First-principles data

[PET-MAD-S 1.6 (machine-learned potential)] MgHfN2 in I41/amd: ΔEf = -1.73 eV/atom
[PET-OMat-S (machine-learned potential)] Ni13Co2 in C2/m: ΔEf = 0.00 eV/atom
[PBEsol] La4AsS7 in P-4m2: ΔEf = -1.83 eV/atom
[PET-OMat-S (machine-learned potential)] ordered VS₀.₅Se₁.₅ in Pmm2, No. 25 (remark: doubtful: it includes the strain energy of another functional's geometry): ΔEf = -0.74 eV/atom
[r2SCAN] Cu₂CdSnSTe₃ in Cm, No. 8: ΔEf = -0.32 eV/atom
[r2SCAN] Co₂PdNi₂ in C2/m, No. 12 (remark: doubtful: it includes the strain energy of another functional's geometry): ΔEf = 0.04 eV/atom
[HSE06] LiBiOSe in P4/nmm, No. 129: ΔEf = -1.10 eV/atom
[BEEF-vdW] Hf₄NiAs in P4/mcc, No. 124: ΔEf = -0.52 eV/atom
[PBEsol] MnFeAu₄Zn₂ in P4/mmm, No. 123: ΔEf = -0.05 eV/atom
[MACE-MPA-0 (machine-learned potential)] BaPtTeS₆ in P312, No. 149: ΔEf = -0.40 eV/atom
[MACE-MPA-0 (machine-learned potential)] Cu₂Bi₂ZrO₄Se₂ in I4/mmm, No. 139 (remark: doubtful: it includes the strain energy of another functional's geometry): ΔEf = -1.41 eV/atom
[PET-OMAD-S (machine-learned potential)] SiGe4 in R-3m: ΔEf = 0.01 eV/atom
[PBEsol] TaAsP in P2/c, No. 13: ΔEf = -0.63 eV/atom
[MACE-MPA-0 (machine-learned potential)] AgCu₂AlTe₄ in I4̄2m, No. 121: ΔEf = -0.21 eV/atom
[r2SCAN+rVV10] Hf₅Bi₄ in I4/m, No. 87 (remark: doubtful: it includes the strain energy of another functional's geometry): ΔEf = -0.20 eV/atom
[HSE06] Al3SiCP2N in Pm (remark: doubtful: it includes the strain energy of another functional's geometry): ΔEf = -0.58 eV/atom